Simulation summary

Zr3BiTe [P21/m] by DFT-r2SCAN => volume 25.0 Å³ per atom
Fr₃As₂Cl₉ [Pnma, orthorhombic] by r²SCAN+rVV10 => volume 30.2 Å³ per atom
YSbSe₃ [Pnma, orthorhombic] by r²SCAN+rVV10 => volume 28.5 Å³ per atom
Sr2Rh [Fm-3m] by DFT-r2SCAN => volume 32.2 Å³ per atom